PET-MAD-S 1.6 (machine-learned potential) run on monoclinic Sr₂ZnNAs [No. 11] finished: heat of formation = -1.02 eV per atom
DFT-HSE06 run on rhombohedral Mg₄Pt₃ [No. 166] (remark: doubtful: it includes the strain energy of another functional's geometry) finished: heat of formation = -0.85 eV per atom
BEEF-vdW run on tetragonal CaY₈ [No. 139] (remark: doubtful: it includes the strain energy of another functional's geometry) finished: heat of formation = 0.07 eV per atom
DFT-PBEsol run on orthorhombic Zr₂ZnSi [No. 38] finished: heat of formation = -0.67 eV per atom
optB86b-vdW run on In4Ga3Te6Se [P-1] (remark: doubtful: it includes the strain energy of another functional's geometry) finished: heat of formation = -0.28 eV per atom
TM run on BaMgBiF [P4/nmm] (remark: doubtful: it includes the strain energy of another functional's geometry) finished: heat of formation = -1.94 eV per atom
DFT-PBEsol run on orthorhombic ZrNbSi [No. 62] finished: heat of formation = -0.81 eV per atom
r2SCAN+D3(BJ)-ATM run on MgAg2TiS4 [I-4] (remark: doubtful: it includes the strain energy of another functional's geometry) finished: heat of formation = -1.05 eV per atom